DFT results

When O at the N position (next to 3 Nb and 3 Zr) in Zr₂TaNb₃N₆ (Pm) (1 in 12) is calculated with r2SCAN meta-GGA, the substitutional energy is -1.38 eV.
We ran DFT-LDA on Hf at the Ti position in Ti₂Ni₃Si₄ (P2₁/c) (1 in 8) (remark: doubtful: it includes the strain energy of another functional's geometry) and found that its substitutional energy is -0.19 eV.
We ran PET-OMat-S (machine-learned potential) on Bi substituting for Te (6-fold site) in K2Te3 (Pnma) (1 in 24) and found that its substitutional energy is 0.40 eV.
When Sb at the Bi position in bismuth orthosilicate (Bi₄Si₃O₁₂) (I-43d) (1 in 8) is calculated with r2SCAN meta-GGA, the substitutional energy is 0.11 eV.